Within optB88-vdW//rev-vdW-DF2, the reaction IrH(PF3)4(g) + 5 AlH3(N(CH3)3)(g) → IrAl(s) + 4 AlF3(g) + 5 N(CH3)3(g) + 2 H2(g) + 4 PH3(g) (remark: this method missed its lab check, putting depositions too far uphill) is found to have a ΔE_el for the reaction of -8.89 eV, a Gibbs free energy of reaction at 200 °C and 1 bar partial pressure of each gas of -15.59 eV, a Gibbs free energy of reaction at 300 °C and 1 bar partial pressure of each gas of -16.90 eV and a Gibbs free energy of reaction at 400 °C and 1 bar partial pressure of each gas of -18.21 eV.